Computed values

When the removal of one surface atom as GaBr3(g) on rearranged form of bare β-Ga2O3(010), after adsorbing 7.3 HBr per nm² (1.37 nm² cell) is calculated with rev-vdW-DF2//r²SCAN+rVV10 (remark: not checked against measurements; a rebuilt layer, which a real surface needn't reach; an upper bound), the removal energy (at the easiest site found, with any ligands taken from the surface) is 1.26 eV.
We ran r²SCAN on HSE06 geometries on a Zn–Zr defect pair (ZnAl–ZrAl) in aluminum nitride (AlN) (charge +1, spin 1/2, about Cs symmetry, nucleus: Al with 4 N at 1.87 to 1.90 Å, 1.9 Å from the atom with the most spin, mean of 2 alike) and found that its quadrupole coupling eQVzz/h of ²⁷Al is 4.46 MHz and its net spin on the atom (in its Voronoi cell) is -0.003 electrons.
When sphalerite-type Al0.67Sc0.33N with Mg and Si occupying 2.08% and 2.08% of the cation sublattice, respectively (relaxed lattice parameters and positions (zero stress), one Al30Sc16SiMgN48 SQS, no configurational averaging) is calculated with r²SCAN+rVV10, the mean Bader charge of Al is 2.48 e, the mean Bader charge of Sc is 1.86 e, the mean Bader charge of Mg is 1.69 e, the mean Bader charge of Si is 3.12 e and the mean Bader charge of N is -2.27 e.
We ran ωB97M-V/SMD//B3LYP-D4 on the intermediate that forms as HF cleaves the Mo–O bond of an aqueous MoO2(OH)-OMoO2OH cluster representing MoO3 (1 further explicit water, etchant at 1 mol/L, a path on which the metal first binds the new group; at this point: with the bond whole and a new group other than water on the metal) and found that its Mo-O Wiberg bond order (bond to the leaving group) is 0.64, its intrinsic atomic orbital charge on the central Mo is 1.93 e, its intrinsic atomic orbital charge on the leaving O is -0.79 e and its Mo-F Wiberg bond order (new bond) is 0.58.
When a surface Hf atom (bonded to 6 O, and to N of the adsorbate; 1.4 Å below the adsorbate-free surface's top heavy atom; one of 2 alike) beside intact adsorbed benzotriazole on clean monoclinic HfO2(-111) surface (surface concentration Γ = 0.76 nm⁻²) is calculated with r²SCAN on r²SCAN+rVV10 geometries (remark: at best metastable, as a reacted form is lower), the Bader charge of Hf (ground state) is 2.63 e, the Bader charge of Hf (with the core hole, counting its charge) is 2.77 e and the range of the initial-state Hf 4f7/2 shifts over the like atoms (highest less lowest) is 0.08 eV.
We ran HSE06-D3(BJ)//r²SCAN+rVV10 with a ωB97M-V cluster correction on the etch step (*O)3SiF + HF(g) + NH3(g) → (*O)2SiF2 + *OH + NH3(g) (HF breaking the Si-O back bond, with NH3 as the proton's relay) on amorphous SiO2 with a surface concentration of 1.4 free –OH sites/nm² (Si center, neighbors before reaction F (1.58 Å), O (1.62 Å), O (1.64 Å) and O (1.66 Å), scission of the 1.66 Å bond, 1.45 nm² cell) (remark: not checked against measurements; one patch of a glass that a learned potential made; one site of one small amorphous model; the surface is metastable, as it has a lower form) and found that its co-adsorption energy of both molecules before reaction (negative if bound) is -1.18 eV and its reaction energy (from the separated reactants to the adsorbed products, before desorption) is -2.43 eV.
When the reaction Mo((CH3)3CN)2Cl2* → Mo(CH3C(CH2)(CH3)N)((CH3)3CN)Cl2* + H* on Mo(110) precovered with 11.4 O per nm² (slab area 1.75 × 10⁻¹⁴ cm² per cell) is calculated with harmonic transition-state theory on rev-vdW-DF2 (remark: this method missed its lab check on clean surfaces' barriers; the layer rearranges into a higher form than its reference, and a lower one may exist; it may split as it lands; the layer has a lower arrangement that the search missed; the barrier may be too high, as the path starts above the reactants' lowest state; may be too fast, as any rise to the separated fragments isn't counted), the log10 of the forward rate constant in s⁻¹ (200 °C) is -2.0, the log10 of the forward rate constant in s⁻¹ (300 °C) is 0.7 and the log10 of the forward rate constant in s⁻¹ (400 °C) is 2.7.
When a B–F defect pair (BMg–FO) in magnesium oxide (MgO) (charge -1, spin 1/2, about Cs symmetry, nucleus: B with 1 O at 1.41 Å and 3 Mg at 2.25 to 2.50 Å, part of the defect and with the most spin) is calculated with HSE (remark: in a test radical the isotropic part was over 25% off the all-electron value), the principal ¹¹B hyperfine value (smallest in size) is 182 MHz, the principal ¹¹B hyperfine value (middle in size) is 188 MHz, the principal ¹¹B hyperfine value (largest in size) is 313 MHz and the core-polarization part of the isotropic ¹¹B hyperfine coupling is -53.1 MHz.
We ran HSE on a F–N defect pair (FO–NO) in HZO (HfZrO4) (Pc) (polar orthorhombic phase, Hf and Zr in alternate (001) planes, charge +1, spin 1/2, on the O site with 1 Hf and 2 Zr at a mean 2.11 Å and the O site with 2 Hf and 1 Zr at a mean 2.11 Å, about C1 symmetry, nucleus: O with 2 Hf at 2.04 to 2.17 Å and 1 Zr at 2.16 Å, 2.63 Å from the atom with the most spin) (remark: this charge is never the stable one) and found that its principal ¹⁷O hyperfine value (smallest in size) is -9.01 MHz, its principal ¹⁷O hyperfine value (middle in size) is -9.04 MHz, its principal ¹⁷O hyperfine value (largest in size) is -33.3 MHz and its core-polarization part of the isotropic ¹⁷O hyperfine coupling is 6.54 MHz.
We ran r²SCAN on interstitial Co in Pd2Si (P-62m) and found that its Bader charge of Co is 0.24 e, its magnetic moment of Co is 1.86 μB, its relaxation volume is 14.0 Å³, its shortest Co-Si distance is 2.36 Å and its shortest Co-Pd distance is 2.49 Å.
We ran transition-state theory on PBEsol on a single Sb adatom at a densely packed step edge of Nb(110) (remark: the same calculation in r2SCAN+rVV10 missed its lab check on barriers) and found that its rate per path of hopping along the step's foot (25 °C) is 340 s⁻¹, its rate per path of hopping along the step's foot (100 °C) is 32000 s⁻¹, its rate per path of hopping along the step's foot (250 °C) is 5.6e+06 s⁻¹ and its rate per path of hopping along the step's foot (400 °C) is 9.9e+07 s⁻¹.
When HfH(CH3O)3 + H2 → HfH2(CH3O)2 + CH3OH (gas-phase protonolysis) is calculated with r²SCAN-D4//ωB97X-D3(BJ) (remark: the same calculation in ωB97M-V missed its lab check on transition metals' reaction enthalpies), the reaction enthalpy at 298 K is 184.6 kJ/mol.